[r2SCAN] Li2TlAlO4 [I-42m]: incompressibility = 87 GPa
[HSEsol] Cs2CdI2Cl2 [I4/mmm]: calculated smallest direct gap = 3.47 eV, calculated band gap including spin-orbit coupling = 3.14 eV, mass density = 4.41 g/cm^3, decomposition energy ΔE_d (compound minus competing phases) = -5 meV per atom
[PBE] Ca2Os3B5 [C2, #5]: net magnetic moment μ = 0.00 Bohr magnetons per atom
[r2SCAN] Ca5Ti3F16 [R-3m, #166] (remark: the magnetic order is undecided): maximum atomic magnetic moment μ_max = 1.47 μB, magnetisation μ_0M = 0.23 T
[r2SCAN+rVV10] ScCrN2 [C2/m, #12]: net magnetic moment μ = 0.00 Bohr magnetons per atom
[r2SCAN] Li2(IO3)2(O2) [P1]: formation energy = -0.78 eV per atom
[r2SCAN+U] K2LiMnF6 [C2/m, #12]: formation energy = -3.04 eV per atom
[r2SCAN] LaNi3Mn4O12 [P1, #1]: mass density = 5.63 g/cm^3, atomization energy per atom = 5.22 eV per atom
[the RPA on formation and cohesion (on PBEsol's orbitals)] LaBN [Cmcm, #63]: formation energy E_f at the RPA level = -1.07 eV per atom
[PBE] Ba3Er4O9 [R32, #155]: mass density = 7.52 g/cm^3, decomposition energy ΔE_d (compound minus competing phases) = 7 meV per atom
[r2SCAN+U] CaCoO2 [P-421m, #113]: maximum atomic magnetic moment μ_max = 2.48 μB, magnetisation μ_0M = 0.00 T, ferromagnetic stabilization energy relative to the lowest competing magnetic order = -78 meV per magnetic atom
[r2SCAN] Tb2Ir2Al [Immm]: mass density = 12.00 g/cm^3, total DOS at the Fermi energy = 0.451 per eV per atom